Compound	Space group	Case	Functional	Remark	Result
hexagonal ordered Ni$_{2}$Ge$_{1.5}$Si$_{1.5}$	#187	-	SevenNet-l3i5 (machine-learned potential)	without LO-TO splitting	highest phonon wavenumber at q = 0 (without LO–TO splitting) 321 cm-1
tetragonal Ca-Zn-Bi compound Ca$_{4}$ZnBi	#99	-	WC	doubtful	electronic density of states near the Fermi level (within about 0.2 eV) 0.550 states/eV per atom
tetragonal GePt$_{6}$Sb	#107	-	PET-OMAD-S (machine-learned potential)	-	incompressibility 194 GPa
tetragonal ordered Hf$_{0.5}$Zr$_{0.5}$N	#123	using the HfTiN$_{2}$ cell parameters	PET-MAD-S 1.6 (machine-learned potential)	without LO-TO splitting	highest phonon wavenumber at q = 0 (without LO–TO splitting) 586 cm-1
CdMnTe2	R-3m	-	MACE-MPA-0 (machine-learned potential)	-	formation energy per atom -0.23 eV atom⁻¹
LiPb2O6I	Fm-3m	+1.5% biaxial strain in the (111) plane	GGA-PBE	-	theoretical minimum direct band gap 2.273 eV
rhombohedral indium gallium zinc oxide (InGaZnO$_{4}$)	#160	-1.5% uniaxial strain parallel to [0001]	GGA-PBEsol	-	mean transverse normal strain 0.503 %
monoclinic hafnium zirconium titanium sulfide (Hf$_{2}$ZrTiS$_{8}$)	#10	-	PBE+D3(BJ)	-	unit-cell edge length a 6.155 Å; b-axis length 3.556 Å; lattice parameter c 11.38 Å; density ρ 5.020 g/cm^3; average nearest-neighbor distance ⟨d$_{NN}$⟩ 2.494 Å; cell angle beta (conventional cell) 90.05 degrees
tetragonal magnesium molybdenum oxide (MgMoO$_{4}$)	#141	-	TPSS	-	hole conductivity effective mass (directional harmonic mean) 3.776 m_e
Mg3Sb2P4	P-43m	-	r²SCAN+rVV10	-	electronic density of states near the Fermi level (within about 0.2 eV) 0.209 states/eV per atom
rhombohedral lithium lutetium oxide (LiLuO$_{2}$)	#166	-	DFT-LDA	-	formation energy per atom -3.16 eV atom⁻¹
TaNb	Cmmm	+1.5% shear strain between [010] and [001]	GGA-PBEsol	-	average nearest-neighbor distance ⟨d$_{NN}$⟩ 2.835 Å; shortest Ta nearest-neighbour distance 2.835 Å; maximum first-shell bond length around tantalum 2.841 Å
monoclinic AgAlB$_{4}$C$_{4}$	#10	+1% uniaxial strain parallel to [001]	GGA-PBE	-	unit-cell edge length a 4.714 Å; b-axis length 2.767 Å; lattice parameter c 7.723 Å; density ρ 3.864 g/cm^3; average nearest-neighbor distance ⟨d$_{NN}$⟩ 1.686 Å; shortest C nearest-neighbour distance 1.546 Å
CoCuTe3	C2/m	+2% biaxial strain in the (001) plane	rev-vdW-DF2	-	unit-cell edge length a 6.842 Å; b-axis length 3.955 Å; lattice parameter c 16.67 Å; density ρ 7.508 g/cm^3; average nearest-neighbor distance ⟨d$_{NN}$⟩ 2.576 Å; shortest Co nearest-neighbour distance 2.381 Å
fluorite-type F$_{2}$Sr	-	pressurized to 8 GPa	GW (G₀W₀@PBE)	-	theoretical minimum direct band gap 10.58 eV
GaAlIn4Se3S3	Cm	-	PBE+D3(BJ)	-	shortest Se nearest-neighbour distance 2.655 Å; maximum first-shell bond length around selenium 2.692 Å
SSnTe	-	two-dimensional (2D) nanosheet, using the MoSTe cell parameters	r2SCAN meta-GGA	-	electronic density of states near the Fermi level (within about 0.2 eV) 0.611 states/eV per atom
tetragonal lutetium nickel antimonide (Lu$_{5}$Ni$_{2}$Sb)	#140	-	GGA-PBE	-	unit-cell edge length a 7.435 Å; lattice parameter c 13.17 Å
rhombohedral cadmium zinc sulfide (Cd$_{5}$Zn$_{2}$S$_{7}$)	#160	-	PET-OMat-S (machine-learned potential)	-	cell volume per atom 24.4 Å³ per atom
CrNb3S6	P6322	+0.5% biaxial strain in the (10-10) plane	GGA-PBEsol	-	theoretical VBM–CBM gap 0.00 eV
TaMo2ReS8	Pmm2, no. 25	+2% (010) biaxial strain	PBE+D3(BJ)	-	maximum first-shell bond length around sulfur 2.460 Å; (010) out-of-plane strain -0.676 %
tetragonal thallium rhenium sulfide (TlReS$_{4}$)	#141	-	SevenNet-0 (machine-learned potential)	doubtful: it relaxed to a cell whose proportions differ from the given one's by over 8%; without LO-TO splitting	highest phonon wavenumber at q = 0 (without LO–TO splitting) 473 cm-1
monoclinic Pb$_{2}$SSeSn$_{2}$Te$_{2}$	#6	-	GGA-PBE	-	cell volume per atom 31.0 Å³ per atom
tetragonal Mn-Fe-Co-Ni compound MnFeCo$_{3}$Ni$_{3}$	#99	+3% uniaxial strain parallel to [001]	MEAM (force field)	-	cell volume per atom 11.3 Å³ per atom
Pt6Si2Ge	P-6	-	MS2	-	electronic density of states near the Fermi level (within about 0.2 eV) 0.200 states/eV per atom
monoclinic ordered InP$_{0.6}$Sb$_{0.4}$	#8	+2.4% biaxial strain parallel to (001)	GGA-PBEsol	-	strain energy per atom 8.715 meV atom⁻¹; mean in-plane normal stress in the tension-positive convention 1.987 GPa
trigonal ordered Hg$_{0.5}$Zn$_{0.5}$S	#156	P3m1 atomic arrangement with 12% mixed pairs	DFT-LDA	doubtful: it includes the strain energy of another functional's geometry	formation energy per atom -0.55 eV atom⁻¹
Al4P2AsSb	Pm	-	r2SCAN meta-GGA	without LO-TO splitting	highest phonon wavenumber at q = 0 (without LO–TO splitting) 421 cm-1
trigonal vanadium cobalt nickel silicide (V$_{3}$Co$_{2}$NiSi$_{3}$)	#156	-0.8% uniaxial strain parallel to [1$\bar{1}$00]	MACE-MPA-0 (machine-learned potential)	-	strain energy per atom 0.354 meV atom⁻¹; uniaxial stress (+ tensile, − compressive) -1.047 GPa
hexagonal scandium telluride (ScTe)	#194	+3% uniaxial strain parallel to [0001]	r2SCAN meta-GGA	doubtful: the average over energy may be far from the value at the Fermi level itself, and can even change the other way	electronic density of states near the Fermi level (within about 0.2 eV) 0.641 states/eV per atom
tetragonal cadmium tin zinc oxide (CdSn$_{2}$ZnO$_{4}$)	#99	-	DFT-LDA	doubtful	hole conductivity effective mass (directional harmonic mean) 0.849 m_e
trigonal Cd$_{4}$Mg$_{2}$S$_{3}$Se$_{3}$	#156	-	BLYP	-	theoretical VBM–CBM gap 1.03 eV